First-principles data

[rev-vdW-DF2] RuF4 on Al-terminated RuAl(100) with 5.6 preadsorbed CH3 per nm², cell cross-section 1.07 nm^2 (remark: the layer rearranges into a higher form than its reference, and a lower one may exist): nearest-neighbour Ru_ads–Al_surf distance = 2.64 angstrom, shortest adsorbate-surface Ru-Ru bond length = 2.99 angstrom, nearest-neighbour F_ads–Al_surf distance = 1.78 angstrom, d_max(Ru-F) within the adsorbate = 2.09 angstrom